HSE run on Ta2V4O9 [#165] finished: calculated direct band gap = 2.29 eV